DFT results

Calculations on double perovskite Ba2InTaO6 with r2SCAN meta-GGA yield a density of 7.73 g/cc, an energy above the convex hull of competing phases of -71 meV/atom and an atomization energy per atom of 6.13 eV per atom.
Calculations on ilmenite NaSbO3 with optB86b-vdW yield a density of 4.84 g/cc and an energy above the convex hull of competing phases of -85 meV/atom. As measured, NaSbO3 (R-3) has a density of 4.8 g/cm³ (powder, commercial grade, about 95% pure).
With r2SCAN meta-GGA, we obtain for TiMoTc2 in Fm-3m a density of 9.50 g/cc, an energy above the convex hull of competing phases of -50 meV/atom, an atomization energy per atom of 6.11 eV per atom and a density of states at the Fermi level of 0.32 per eV per atom.
With r2SCAN meta-GGA, we obtain for Cu3NbTe2Se2 in Cmm2 a density of 5.89 g/cc, an energy above the convex hull of competing phases of 2 meV/atom and an atomization energy per atom of 3.94 eV per atom.
With r2SCAN+rVV10, we obtain for YMoB4 in Pbam a density of 5.99 g/cc, an energy above the convex hull of competing phases of -42 meV/atom and an atomization energy per atom of 6.61 eV per atom.
With r2SCAN meta-GGA, we obtain for Zr3AlC in P4/mbm a density of 5.65 g/cc, an energy above the convex hull of competing phases of 60 meV/atom, an atomization energy per atom of 6.28 eV per atom and a density of states at the Fermi level of 0.38 per eV per atom.
With r2SCAN meta-GGA, we obtain for Gd2Si2O7 in P-1 a density of 5.91 g/cc, an energy above the convex hull of competing phases of -24 meV/atom and an atomization energy per atom of 6.83 eV per atom. Experimentally, it has a density of 5820 kg/m³, or 5.82 g/cm³ (293 K).
With r2SCAN meta-GGA, we obtain for Fe3CoGa in Cm a density of 8.23 g/cc, an energy above the convex hull of competing phases of 57 meV/atom, an atomization energy per atom of 4.43 eV per atom and a density of states at the Fermi level of 0.44 per eV per atom.
Calculations on Ti2Rh6B in Fm-3m with r2SCAN meta-GGA yield a density of 9.99 g/cc, an energy above the convex hull of competing phases of -61 meV/atom, an atomization energy per atom of 6.07 eV per atom and a density of states at the Fermi level of 0.56 per eV per atom.
Calculations on tetragonal double perovskite Sr2CaWO6 with r2SCAN meta-GGA yield a density of 5.95 g/cc, an energy above the convex hull of competing phases of 17 meV/atom and an atomization energy per atom of 6.10 eV per atom.
With r2SCAN meta-GGA, we obtain for SrSi4O9 in P321 a density of 3.62 g/cc, an energy above the convex hull of competing phases of 49 meV/atom and an atomization energy per atom of 6.35 eV per atom.
With r2SCAN meta-GGA, we obtain for Sr5CaO6 in C2/m a density of 4.79 g/cc, an energy above the convex hull of competing phases of 17 meV/atom and an atomization energy per atom of 5.33 eV per atom.